- NbSe2IBr (P-1), sheet, 2 layers: MACE-MPA-0+D3(BJ) (machine-learned potential) cleavage energy 0.43 J m-2
- Ti5Ru4Ga (P4/mmm): r2SCAN computed band gap Eg 0.00 eV
- Hg4ZnSe2Te3 (R3m): Stillinger-Weber (force field) Voigt–Reuss–Hill shear modulus 16.56 GPa, Hill-averaged Young's modulus 44.55 GPa, elastic stiffness c11 69.63 GPa, elastic stiffness c12 36.57 GPa, elastic stiffness c13 35.24 GPa, elastic stiffness c33 79.01 GPa
- NpSb2 (Cmce): PBEsol mean density of states in a window of roughly ±0.4 eV centred on EF 2.271 states/eV per atom, degree of spin polarisation around EF 85.02 %, maximum site-projected spin moment 3.513 μB [experiment: ordered moment = 1.9 μB (LaSb2 type, for Np)]